First-principles data

r2SCAN run on Sc2TaRu3 (space group Cmmm) finished: bulk modulus = 190 GPa
r2SCAN run on Ba2LaF8 (space group Immm) finished: permittivity at 633 nm (ε1) = 1.6, permittivity at 633 nm (ε2) = 0.33